Q: What does DFT-PBEsol give for Mo1 Nb2 O6 Ti1 [R3] (lattice parameters set to TiV2MoO6 values)?
A: The magnetic moment is 0.18 Bohr magnetons per atom.

Q: What does DFT-HSE06 give for Eu1 Hg1 [Pm-3m] (initialized in the CsCl-type phase)?
A: The magnetic moment is 3.59 Bohr magnetons per atom.

Task: estimate the DFT-PBEsol result for Cr5 Mn1 [Cmmm].
Answer: magnetic moment 0.02 Bohr magnetons per atom

Task: estimate the BEEF-vdW result for Fe2Co5Ni [I4/mmm].
Answer: magnetic moment 1.76 Bohr magnetons per atom

Q: What does TM give for Fe2 Ta3 W1 [P4/mmm]?
A: The magnetic moment is 0.24 Bohr magnetons per atom.

Q: What does DFT-r2SCAN give for Co2 Cu3 Ni2 [Imm2] (under 4 GPa)?
A: The magnetic moment is 0.68 Bohr magnetons per atom.

Task: estimate the DFT-HSE06 result for Al2 Co6 Ir1 Ni3 [P3m1].
Answer: magnetic moment 1.15 Bohr magnetons per atom

Q: What does N12 give for K1 Mo1 O6 Os1 [P-31c] (remark: doubtful)?
A: The magnetic moment is 0.28 Bohr magnetons per atom.

Task: estimate the DFT-r2SCAN result for Mn1 N2 Si1 [P63/mmc] (lattice parameters set to MnCN2 values).
Answer: magnetic moment 0.84 Bohr magnetons per atom

Q: What does DFT (LDA) give for NiO [Fm-3m] (+1.6% biaxial strain in the (001) plane) (remark: not the ground state)?
A: The magnetic moment is 0.00 Bohr magnetons per atom.

Task: estimate the DFT-r2SCAN result for D019 Fe3Ga (+3% biaxial strain in (0001), no Poisson relaxation).
Answer: magnetic moment 1.86 Bohr magnetons per atom

Task: estimate the DFT-PBEsol result for Cr4AgZnTe8 [F-43m].
Answer: magnetic moment 0.81 Bohr magnetons per atom